Calculated properties

## tetragonal (P42/nmc) ZrO2 with Ce on 12.5% of the cation sites, with the dopants clustered on neighbouring sites, stress-free, Zr28Ce4O64 cell
r²SCAN+rVV10 results
average Born effective charge of Ce: 5.41 e
average Born effective charge of Zr: 5.51 e
average Born effective charge of O: -2.75 e